Simulation summary

LDA run on VTaGe2 in Pmm2 finished: electronic density of states near the Fermi level (within about 0.2 eV) = 0.513 states/eV per atom, Fermi-surface average of v_F = 4.435 10⁵ m/s
AM05 run on CsCl-type nickel monoaluminide, strained +1.5% in shear between [110] and [001] finished: electronic density of states near the Fermi level (within about 0.2 eV) = 0.411 states/eV per atom, Fermi-surface average of v_F = 7.374 10⁵ m/s, ΔE vs. the undeformed cell = 1.069 meV/atom, τ = 1.938 GPa
PBEsol run on fcc gold, -2.25% (001) biaxial strain finished: electronic density of states near the Fermi level (within about 0.2 eV) = 0.283 states/eV per atom, Fermi-surface average of v_F = 13.45 10⁵ m/s, mean in-plane stress (negative in compression) = -1.891 GPa
PBE run on Ti2NbMo3 in #65, -1.2% (001) biaxial strain finished: electronic density of states near the Fermi level (within about 0.2 eV) = 1.109 states/eV per atom
r²SCAN run on rock-salt tantalum carbide in #225, +3% [001] uniaxial strain finished: electronic density of states near the Fermi level (within about 0.2 eV) = 0.311 states/eV per atom, Fermi-surface average of v_F = 9.713 10⁵ m/s, axial stress under uniaxial loading (tensile positive) = 18.84 GPa
PBE run on WPdGe2 in #4 finished: electronic density of states near the Fermi level (within about 0.2 eV) = 0.330 states/eV per atom
r²SCAN run on TaW2Mo2C5 in #156, 4.5 GPa finished: electronic density of states near the Fermi level (within about 0.2 eV) = 0.258 states/eV per atom
PBE run on B2 ScCu in Pm-3m finished: electronic density of states near the Fermi level (within about 0.2 eV) = 0.705 states/eV per atom, Fermi-surface average of v_F = 4.766 10⁵ m/s
PBE run on TiAu2 in I4/mmm, +1.6% biaxial strain in the (001) plane, other dimensions held finished: electronic density of states near the Fermi level (within about 0.2 eV) = 0.579 states/eV per atom, Fermi-surface average of v_F = 2.177 10⁵ m/s, spin polarization around the Fermi energy = 41.76 %, maximum local spin moment = 0.269 Bohr magnetons
PBE run on Nb3ZrCN3 in Pm, +2.4% biaxial strain in the (001) plane finished: electronic density of states near the Fermi level (within about 0.2 eV) = 0.439 states/eV per atom
PBE run on Pb2TiMnO6 in P4/mmm, -1% biaxial strain in the (001) plane finished: electronic density of states near the Fermi level (within about 0.2 eV) = 0.139 states/eV per atom, spin polarization around the Fermi energy = 92.65 %, maximum local spin moment = 2.702 Bohr magnetons, ΔE vs. the undeformed cell = 2.391 meV/atom, mean in-plane stress (negative in compression) = -3.039 GPa
PBEsol run on LiIn in #166 finished: electronic density of states near the Fermi level (within about 0.2 eV) = 0.456 states/eV per atom, Fermi-surface average of v_F = 9.258 10⁵ m/s
PBE run on YPtZn in #107, strained +2.25% in shear between [001] and [100] finished: electronic density of states near the Fermi level (within about 0.2 eV) = 0.446 states/eV per atom, Fermi-surface average of v_F = 5.224 10⁵ m/s, ΔE vs. the undeformed cell = 0.565 meV/atom, τ = 0.447 GPa
r²SCAN run on TiMoN in P3m1 finished: electronic density of states near the Fermi level (within about 0.2 eV) = 0.376 states/eV per atom, Fermi-surface average of v_F = 5.217 10⁵ m/s
PBEsol run on HfCr3N4 in Pm-3m (remark: not the ground state) finished: electronic density of states near the Fermi level (within about 0.2 eV) = 0.482 states/eV per atom, spin polarization around the Fermi energy = 45.19 %, maximum local spin moment = 2.461 Bohr magnetons
TPSS run on Ni3In3Sb2 in #25 finished: electronic density of states near the Fermi level (within about 0.2 eV) = 0.617 states/eV per atom
SCAN run on KLaZrNbO6 in #216 finished: electronic density of states near the Fermi level (within about 0.2 eV) = 0.249 states/eV per atom
PBEsol run on CdCrSe2 in #160, -2% [11-20] uniaxial strain finished: electronic density of states near the Fermi level (within about 0.2 eV) = 0.501 states/eV per atom, Fermi-surface average of v_F = 2.994 10⁵ m/s, spin polarization around the Fermi energy = 100 %, maximum local spin moment = 3.576 Bohr magnetons, ΔE vs. the undeformed cell = 0.796 meV/atom, axial stress under uniaxial loading (tensile positive) = -0.549 GPa
PBEsol run on MnFeGe in #194, -1% (0001) biaxial strain finished: electronic density of states near the Fermi level (within about 0.2 eV) = 0.807 states/eV per atom, spin polarization around the Fermi energy = -5.12 %, maximum local spin moment = 2.178 Bohr magnetons, ΔE vs. the undeformed cell = 3.888 meV/atom, mean in-plane stress (negative in compression) = -5.468 GPa
r²SCAN run on Ge5SiC2 in R3m, -1% biaxial strain in the (0001) plane finished: electronic density of states near the Fermi level (within about 0.2 eV) = 0.102 states/eV per atom
r²SCAN run on Sc2CO in #166, -0.8% (0001) biaxial strain finished: electronic density of states near the Fermi level (within about 0.2 eV) = 0.040 states/eV per atom, ΔE vs. the undeformed cell = 2.196 meV/atom, mean in-plane stress (negative in compression) = -3.385 GPa
WC run on Co5Cu in #164, -1.6% (0001) biaxial strain finished: electronic density of states near the Fermi level (within about 0.2 eV) = 1.041 states/eV per atom, spin polarization around the Fermi energy = -68.26 %, maximum local spin moment = 1.682 Bohr magnetons
LDA run on Nb2CTi in #166 finished: electronic density of states near the Fermi level (within about 0.2 eV) = 1.033 states/eV per atom, Fermi-surface average of v_F = 2.938 10⁵ m/s
PBEsol run on iron in #229, initial structure: BCC finished: electronic density of states near the Fermi level (within about 0.2 eV) = 0.906 states/eV per atom, Fermi-surface average of v_F = 4.188 10⁵ m/s, spin polarization around the Fermi energy = 47.51 %, modulus of rigidity (Hill average) = 100.3 GPa, E_Hill = 262.4 GPa, single-crystal elastic constant C11 = 324.3 GPa [observed: shear modulus = 81.6 GPa (293 K, soft), Young's modulus = 211 GPa (bcc), C11 = 230 GPa (α, single crystal, 298 K)]
r²SCAN run on CrMoN2 in #164 (remark: doubtful) finished: electronic density of states near the Fermi level (within about 0.2 eV) = 0.660 states/eV per atom, Fermi-surface average of v_F = 4.444 10⁵ m/s
PBEsol run on potassium hexachloromolybdate(IV) in #225, +2.25% (111) biaxial strain finished: electronic density of states near the Fermi level (within about 0.2 eV) = 0.566 states/eV per atom, spin polarization around the Fermi energy = 100 %, maximum local spin moment = 1.562 Bohr magnetons, ΔE vs. the undeformed cell = 1.247 meV/atom, mean in-plane stress (negative in compression) = 0.642 GPa
PBEsol run on ordered Sn3P0.5As1.5 in #166 (remark: doubtful) finished: electronic density of states near the Fermi level (within about 0.2 eV) = 0.277 states/eV per atom
AM05 run on CoNiCu in C2, -1.5% biaxial strain in the (010) plane finished: electronic density of states near the Fermi level (within about 0.2 eV) = 1.186 states/eV per atom, spin polarization around the Fermi energy = -72.45 %, maximum local spin moment = 1.554 Bohr magnetons, ΔE vs. the undeformed cell = 6.546 meV/atom, mean in-plane stress (negative in compression) = -6.470 GPa
PBEsol run on Li2InSn in #225, constrained to the Li2InPb lattice (remark: doubtful) finished: electronic density of states near the Fermi level (within about 0.2 eV) = 0.321 states/eV per atom, Fermi-surface average of v_F = 10.82 10⁵ m/s
LAK run on TaMoSe2Te2 in P-6m2 finished: electronic density of states near the Fermi level (within about 0.2 eV) = 0.801 states/eV per atom
LAK run on TiTaW2N4 in #10, 2.5 GPa finished: electronic density of states near the Fermi level (within about 0.2 eV) = 0.504 states/eV per atom
LAK run on HfMo2Si6 in #21 (remark: doubtful: the average over energy may be far from the value at the Fermi level itself, and can even change the other way) finished: electronic density of states near the Fermi level (within about 0.2 eV) = 0.215 states/eV per atom